Simulation summary

crystal, system, theory, remark, result
the reaction Ir(EtCp)(chd)* + O* → Ir(EtCp)* + cyclo[CH(O)CHCH2CH2CHCH]* on Ir(111), "chd: 1,3-cyclohexadiene", RPBE//rev-vdW-DF2, this method puts whole depositions too far uphill, reaction energy (each species adsorbed separately) -1.87 eV
protonation of adsorbed acac by N2H4* to form Hacac* and NH2NH* on Mo(110), "Hacac: acetylacetone (enol), acac: acetylacetonate", rev-vdW-DF2, not checked against measurements, reaction energy (each species adsorbed separately) -0.02 eV
*CH3CH2C(O)CHCHCHCH → *CH3CHC(O)CHCHCHCH + *H over Rh(111), -, r²SCAN+rVV10//rev-vdW-DF2, not checked against measurements; the slab's lower magnetic state isn't used, reaction energy (each species adsorbed separately) -0.58 eV
cobalt–ligand bond scission Co(CH3N(CH3)CH2CHN(CH3)CH3)* → Co* + CH3N(CH3)CH2CHN(CH3)CH3* on Al/Co-terminated CoAl(110), -, r²SCAN+rVV10//rev-vdW-DF2, this method puts whole depositions too far uphill; the energy of spin polarization is rev-vdW-DF2's; the program warned about an electronic state; the slab's lower magnetic state isn't used, reaction energy (each species adsorbed separately) 0.28 eV
borophosphosilicate glass with three B and two P to 14 Si (modelled as Si28B6P4O75), "reaction P-O + H2 → P-H + H-O of one molecule with one P-O bond, at one 1.56 Å bond picked for a low transition state, with the attacked P bonded to 4 O, and the leaving O to 1 P and 1 Si at an angle of 152° to the bond", r²SCAN on r²SCAN+rVV10 geometries, the same calculation in r2SCAN+rVV10 missed its lab check on reaction energies; the glass is a bond-switching model; other bonds change too, "reaction energy (from the free gas and the empty glass, negative if favourable) 0.60 eV"
otherwise chlorine-terminated Ge(001) 2x1 surface, "reaction SiH2(g) → SiH2* (addition to dangling bonds; the Si atom bridges the two sites) at the two atoms of one dimer (bare Ge and bare Ge), lateral cell area of 2.56 nm²", RPBE//r²SCAN+rVV10, not checked against measurements; a structure isn't fully relaxed, reaction energy (from the separated reactants to the product) -2.39 eV
SiH2OC(CH3)(CHC(CH3)(O))(a) → acac(a) + SiH2(a) on CoSi (100) with Co/Si termination, acac: acetylacetonate, RPBE//rev-vdW-DF2, not checked against measurements, reaction energy (each species adsorbed separately) 0.55 eV
(111)-oriented bixbyite In2O3 with a clean surface, "ligand transfer O* + SiF4 → O-SiF3* + F*, which hands F to a top In atom (originally bonded to 5 O), A = 1.78 nm² per surface cell", r²SCAN+rVV10, not checked against measurements; the ligand ends on another atom, reaction energy (from the separated reactants to the product) -1.60 eV
"β-Si3N4(0001), surface coverage 6.0 NH2 nm⁻² and 6.0 NH nm⁻²", "reaction N-H* + N-SiH2Cl* → (N)2SiH2* + HCl (later ligand exchange; following N-H* + SiH2Cl2 → N-SiH2Cl* + HCl; the grafted Si is bonded to one NH of the surface), lateral cell area of 1.50 nm²", ωB97M-V//r²SCAN+rVV10, not checked against measurements; may be largely strain; other bonds change too, "reaction energy (to the separated products) 1.86 eV; reaction energy (to the adsorbed products, before desorption) 0.92 eV; desorption energy of the gaseous product 0.94 eV"
reaction Si2H6* → 2 SiH3* on Si-terminated CoSi2(111) precovered with 1.8 PF3 per nm², lateral cell area: 1.12 nm², r²SCAN+rVV10//rev-vdW-DF2, not checked against measurements, reaction energy (each species adsorbed separately) -1.73 eV
CHCHCCHCHC* fragmentation step giving CHCCHCHC* + CH* on an Co(0001) slab, -, optB88-vdW//rev-vdW-DF2, not checked against measurements, reaction energy (each species adsorbed separately) -0.21 eV
silicon (100) surface in the 2×1 reconstruction with one fluorine atom at each end of every dimer, "etch step (*Si)CF3 → *SiF + CF2(g) (CF2 leaving; once the site has reacted with 2 F2; C in place of the reacting Si atom), 1.18 nm² slab model", RPBE//r²SCAN+rVV10, not checked against measurements; may include the relief of strain in an etched pit; other bonds change too, "reaction energy (to the adsorbed products, before desorption) 0.56 eV"
splitting of surface-bound BCl into adsorbed boron and chlorine atoms on Cu(111), -, rev-vdW-DF2, not checked against measurements, reaction energy (each species adsorbed separately) 1.05 eV
fluorosilicate glass (SiOF) with 7% F (modelled as Si36F8O68), "reaction Si-F + HCl → Si-Cl + HF of one molecule with one Si-F bond, at one 1.58 Å bond picked as typical, with the attacked Si bonded to F at 1.58, O at 1.60, O at 1.60 and O at 1.63 Å, and the leaving F to 1 Si", rev-vdW-DF2 on r²SCAN+rVV10 geometries, the same calculation in r2SCAN+rVV10 missed its lab check on reaction energies; the glass is a bond-switching model, "reaction energy (from the free gas and the empty glass, with the by-product removed to the gas, negative if favourable) 0.58 eV"
reaction CHCHCCHCH* + O* → CHCHCCHC* + OH* on the Ni(111) surface, -, RPBE//rev-vdW-DF2, not checked against measurements, reaction energy (each species adsorbed separately) 0.35 eV
the reaction cyclo[C(CHCH)CHCHCHCHCH]* + O* → cyclo[C(CHCH)CCHCHCHCH]* + OH* on Ru(10-15), -, r²SCAN+rVV10//rev-vdW-DF2, not checked against measurements, reaction energy (each species adsorbed separately) 0.21 eV
the reaction SiClI2* → SiI2* + Cl* on Si-terminated hexagonal MoSi2(10-11), -, optB88-vdW//rev-vdW-DF2, not checked against measurements; the surface itself rearranges, reaction energy (each species adsorbed separately) -0.70 eV
surface reaction AlH(CH3)2F* + TiF3* → Al(CH3)2F* + TiHF3* on the Al-terminated γ-TiAl(110) surface, -, r²SCAN+rVV10//rev-vdW-DF2, this method puts whole depositions too far uphill; the energy of spin polarization is rev-vdW-DF2's; the slab's lower magnetic state isn't used, reaction energy (each species adsorbed separately) -0.82 eV
AlN(0001) with 75% of the surface Al atoms bearing NH2 and 25% bearing NH3, "reaction N-H* + MoOF4 → N-MoOF3* + HF, slab cell with a surface area of 1.00 nm²", rev-vdW-DF2//r²SCAN+rVV10, not checked against measurements; other bonds change too; the polar slab has an unscreened field, reaction energy (from the separated reactants to the adsorbed products) -1.17 eV; reaction energy (from the separated reactants to the separated products) -0.52 eV; desorption energy of the gaseous product 0.65 eV
SiCl2OCH(CH2N(CH3)2)(CH3)* → SiClOCH(CH2N(CH3)2)(CH3)* + Cl* on the Si-terminated NiSi2(111) surface, -, r²SCAN+rVV10//rev-vdW-DF2, not checked against measurements, reaction energy (each species adsorbed separately) 0.27 eV
amorphous SiO2 surface bearing 4.1 OH groups per nm², "reaction [C6H5O3P]H* + MoCl5 → [C6H5O3P]MoCl4* + HCl at a full inhibitor layer of phenylphosphonic acid (bound by PhPO3H2 + OH* → PC6H6O3* + H2O; 3.4 per nm²), less one molecule per cell,, slab cell with a surface area of 1.45 nm²", rev-vdW-DF2//r²SCAN+rVV10, not checked against measurements; a chelated product may be lower; one patch of a glass that a learned potential made; the slab has a lower form, reaction energy (from the separated reactants to the separated products) 0.46 eV
Na2Si2O5 with an amorphous structure, "reaction Na-O + H2O → Na-OH + H-O of one molecule with one Na-O bond, for one 2.48 Å bond chosen for a low-energy transition state, attacked Na bonded to 4 O, leaving O bonded to 1 Si and 3 Na at 96°, 120° and 121° to that bond", r²SCAN on r²SCAN+rVV10 geometries, the same calculation in r2SCAN+rVV10 missed its lab check on reaction energies; a learned potential made the glass; other bonds change too; the search is unsure in glasses with a metal; includes a lasting rearrangement of the glass, "reaction energy (from the free gas and the empty glass, negative if favourable) -0.64 eV"
amorphous Al2O3 surface bearing 7.2 OH groups per nm², "reaction [C6H13S]* + MoCl5 → Cl* + [C6H13S]MoCl4 at a full inhibitor layer of hexanethiol (bound by HexSH + OH* → C6H13S* + H2O; 4.5 per nm²), slab cell with a surface area of 1.11 nm²", rev-vdW-DF2//r²SCAN+rVV10, not checked against measurements; one patch of a glass that a learned potential made; the separated products may be too high; the slab has a lower form, reaction energy (from the separated reactants to the separated products) -0.23 eV
"native oxide of molybdenum, modeled as amorphous MoO3 with 4.1 OH per nm²", "reaction OH* + aniline → NHPh* + H2O, slab cell with a surface area of 1.46 nm²", rev-vdW-DF2//r²SCAN+rVV10, not checked against measurements; one patch of a glass that a learned potential made, reaction energy (from the separated reactants to the separated products) -0.11 eV